First-principles data

[r2SCAN+U] monoclinic BaMo₂O₂(P₂O₇)₂ in P2₁/c, #14: stiffness coefficient c46 = 10.9 GPa
[r2SCAN] Zn2In2O5 in P63/mmc: stiffness coefficient c11 = 236 GPa, stiffness coefficient c12 = 162 GPa, stiffness coefficient c13 = 93.8 GPa, stiffness coefficient c33 = 227 GPa, stiffness coefficient c44 = 45.5 GPa
[r2SCAN+rVV10] hexagonal BaBi in P6₃/mmc, #194: stiffness coefficient c11 = 50.1 GPa, stiffness coefficient c12 = 28.7 GPa, stiffness coefficient c13 = 14.6 GPa, stiffness coefficient c33 = 56.9 GPa, stiffness coefficient c44 = 20.3 GPa
[r2SCAN] tetragonal ScNi₂P₂ in I4/mmm, #139: stiffness coefficient c11 = 284 GPa, stiffness coefficient c12 = 78.0 GPa, stiffness coefficient c13 = 130 GPa, stiffness coefficient c33 = 302 GPa, stiffness coefficient c44 = 99.9 GPa, stiffness coefficient c66 = 54.4 GPa
[r2SCAN] full-Heusler Ru₂HfAl: stiffness coefficient c11 = 343 GPa, stiffness coefficient c12 = 145 GPa, stiffness coefficient c44 = 81.2 GPa
[r2SCAN+U] monoclinic Sr₂InWO₆ in P2₁/c, #14: stiffness coefficient c11 = 240 GPa, stiffness coefficient c12 = 123 GPa, stiffness coefficient c13 = 121 GPa, stiffness coefficient c22 = 226 GPa, stiffness coefficient c23 = 106 GPa, stiffness coefficient c33 = 259 GPa
[r2SCAN+rVV10] monoclinic InPS₄ in P2₁/c, #14: stiffness coefficient c44 = 12.6 GPa, stiffness coefficient c55 = 16.1 GPa, stiffness coefficient c66 = 16.2 GPa, stiffness coefficient c15 = -0.8 GPa, stiffness coefficient c25 = -1.1 GPa, stiffness coefficient c35 = -2.1 GPa
[r2SCAN] tetragonal Ta₂IrB₂ in P4/mbm, #127: stiffness coefficient c11 = 581 GPa, stiffness coefficient c12 = 145 GPa, stiffness coefficient c13 = 242 GPa, stiffness coefficient c33 = 415 GPa, stiffness coefficient c44 = 182 GPa, stiffness coefficient c66 = 213 GPa